Calculated properties

r2SCAN+rVV10 predicts that PdO2 (Cmce) has an electron mass (along a) of 0.68 m_e, an electron mass (along b) of 1.0 m_e and an electron mass (along c) of 1.0 m_e. r2SCAN+rVV10 predicts that AgSnH<sub>2</sub>F<sub>8</sub> (P-1) has an effective density of valence states at 300 K of 1.5e+21 per cm³ and a distance to the next valence band of its spin of 0.18 eV.